DFT results

GeSiN2O (Cc), (010) surface, 11.3 Å film / PBE / calculated band gap 2.51 eV
LiIn (Pm-3m, cubic) / r²SCAN / energy of formation -0.35 eV/atom
MgZnO2 (R-3m, rhombohedral) / PBEsol / volume 9.5 Å³/atom
Al4B2O (Cm, monoclinic) / r²SCAN / mean distance from B to its nearest neighbour 1.905 Å / mean distance from Al to its nearest neighbour 1.913 Å
B6N3As2P (P31m, trigonal) / PBEsol0 / calculated band gap 1.62 eV
(010) AlBN2 surface (Cm, monoclinic), 4.0 Å thick layer / HSE06@PBE / calculated smallest direct gap 2.479 eV
CoCuSi2 (Pmc21, orthorhombic) / optB86b-vdW / density of states within about 0.4 eV of the Fermi level 0.315 states/eV per atom
(010) IrNiSi2 surface (Pmc21, orthorhombic), 6.0 Å thick layer / PBE / mean distance to the nearest neighbour 2.300 Å / distance between the film's outermost nuclei 4.865 Å / shortest distance between two atoms 2.300 Å
Zn2SSe (P-4m2), neutral Zn-on-S antisite, 32-atom cell / PBE (remark: doubtful) / net spin moment of the cell 2 μB
(010) MnFe2 surface (Cmmm, orthorhombic), 4.0 Å thick layer / PBE (remark: doubtful) / net moment 1.38 μB/atom
Sb2SeTe2 (R3m, rhombohedral), 2D slab, 2 ML / PET-OMAD-S+D3(BJ) (machine-learned potential) / cleavage energy 0.84 J/m2
(10-10) Sc2VN3 surface (P-3m1, trigonal), 10.5 Å thick layer / RPBE / work function 2.41 eV